Crystal & Symmetry & Functional & Remark & Result \\
\hline
tetragonal MnNi$_{2}$Pt & I$\bar{4}$m2 & r²SCAN & - & resistivity times mean free path along worst axis 12.8 ×10⁻¹⁶ Ω m² \\
La2CuGe6 & Amm2 & r²SCAN & - & resistivity times mean free path along worst axis 49.6 ×10⁻¹⁶ Ω m² \\
monoclinic ClIMn & P2$_{1}$/m & HSE06 & - & theoretical least direct gap 3.64 eV; theoretical band gap with spin-orbit coupling 3.54 eV \\
tetragonal AlAuTe$_{2}$ & P4$_{2}$/m & r2SCAN+rVV10 & - & mean Bader basin volume (Au) 33.0 Å³; mean Bader basin volume (Al) 8.2 Å³; mean Bader basin volume (Te) 45.5 Å³ \\
orthorhombic CrFe$_{5}$Pt$_{6}$ & Cmmm & r²SCAN & - & formation energy -0.36 eV/atom \\
Ca5AgAu4 & P4/mmm & r²SCAN & - & elastic constant (C11) 75.4 GPa; elastic constant (C12) 40.5 GPa; elastic constant (C13) 39.9 GPa; elastic constant (C33) 74.5 GPa; elastic constant (C44) 22.2 GPa; elastic constant (C66) 22.1 GPa \\
orthorhombic ScSn$_{5}$ & Cmmm & r²SCAN & - & mean Bader charge (Sc) 1.42 e; mean Bader charge (Sn) -0.28 e \\
tetragonal CoPt$_{14}$V & P4/mmm & r²SCAN & - & electrons per atom (filled shells, V 3d) 3.7; band centre from the Fermi level (filled shells, V 3d) -2.43 eV; electrons per atom (filled shells, Co 3d) 7.5; band centre from the Fermi level (filled shells, Co 3d) -2.75 eV; electrons per atom (filled shells, Pt 5d) 8.9; band centre from the Fermi level (filled shells, Pt 5d) -3.54 eV \\
K2AgSn3S8 & R3m & r2SCAN+rVV10 & - & theoretical band gap 0.00 eV \\
Rh3Cu4 & I4/mmm & r²SCAN & metallic, and in good metals electrons carry most of the heat & bulk over shear modulus 2.66; longitudinal sound speed 5.33 km/s; transverse sound speed 2.67 km/s; mean sound speed 2.99 km/s; Debye temperature 383 K; minimum lattice thermal conductivity 1.1 W/(m K) \\
orthorhombic CoFe$_{3}$ & Pmma & r²SCAN & - & permittivity at 633 nm (ε1) -2.0; permittivity at 633 nm (ε2) 19 \\
tetragonal Ga$_{2}$MnV & P4/mmm & r²SCAN & - & absorption of a small sphere in water (400 to 700 nm) 14 μm²/μm³; absorption of a small sphere in water (700 to 1350 nm) 4.7 μm²/μm³ \\
tetragonal BRh$_{2}$RuY & P4/mmm & r²SCAN & - & elastic constant (C11) 392 GPa; elastic constant (C12) 105 GPa; elastic constant (C13) 103 GPa; elastic constant (C33) 402 GPa; elastic constant (C44) 93.7 GPa; elastic constant (C66) 83.8 GPa \\
Ti3Nb3Sn2 & R32 & r²SCAN & - & resistivity times mean free path along worst axis 13.8 ×10⁻¹⁶ Ω m²; spin polarisation of current 11 % \\
CaLa2Au2 & P4/mbm & r²SCAN & elastically unstable & elastic constant (C11) 57.9 GPa; elastic constant (C12) 60.7 GPa; elastic constant (C13) 44.4 GPa; elastic constant (C33) 70.5 GPa; elastic constant (C44) 17.0 GPa; elastic constant (C66) 15.5 GPa \\
trigonal As$_{2}$BaLaNi$_{2}$ & P$\bar{3}$m1 & r²SCAN & - & permittivity at 633 nm (ε1) 2.1; permittivity at 633 nm (ε2) 9.8 \\
bismuth ruthenate pyrochlore & - & r²SCAN & - & bulk over shear modulus 2.18; longitudinal sound speed 5.87 km/s; transverse sound speed 3.13 km/s; mean sound speed 3.50 km/s; Debye temperature 449 K; minimum lattice thermal conductivity 1.3 W/(m K) \\
CsLi3Pb4Cl12 & Im-3 & r2SCAN+rVV10 & - & field gradient's asymmetry (Pb) 0.00; field gradient Vzz (Cl) 6.08 ×10²¹ V/m²; field gradient's asymmetry (Cl) 0.98; quadrupole coupling size (Cl) 12.0 MHz; highest NQR line (Cl) 6.91 MHz \\
tetragonal CrMo$_{4}$W$_{5}$ & P4/mmm & r²SCAN & - & states at Fermi level with spin-orbit coupling 0.49 per eV per atom \\
tetragonal copper(II) sulfate & P$\bar{4}$2c & r2SCAN+U & - & nearest neighbours (S–O) 1.49 Å; nearest neighbours (Cu–O) 1.96 Å \\
tetragonal BiCa$_{3}$Pd$_{12}$ & P4/mmm & r²SCAN & - & states at the Fermi level 0.58 per eV per atom \\
hexagonal Al$_{3}$CeNi$_{2}$ & P6/mmm & r²SCAN & - & reflectance (450 nm) 48 %; reflectance (550 nm) 42 %; reflectance (633 nm) 47 %; reflectance (650 nm) 49 % \\
K3Sb & P63/mmc & r2SCAN+rVV10 shifted to the HSE06 gap & - & theoretical onset above band gap 0.08 eV; onset of direct absorption at 10 per μm 2.00 eV; direct absorption at 589 nm 18 per μm; efficiency of an ideal solar cell 0.5 μm thick by direct absorption 29.2 % \\
triclinic Yb$_{2}$(C$_{2}$O$_{4}$)(HPO$_{3}$)$_{2}$·4H$_{2}$O & P$\bar{1}$ & r²SCAN & - & site moments (Yb) 0.95 μB \\